Computed values

According to HSE06, S on N's site next to a vacancy of N in wurtzite AlN [P63mc] has a (3+/2+) defect level above the top of the valence band of 0.43 eV, a (3+/2+) defect level below the bottom of the conduction band of 5.17 eV, a (2+/+) defect level above the top of the valence band of 3.40 eV, a (2+/+) defect level below the bottom of the conduction band of 2.20 eV, a (+/0) defect level above the top of the valence band of 4.05 eV and a (+/0) defect level below the bottom of the conduction band of 1.55 eV.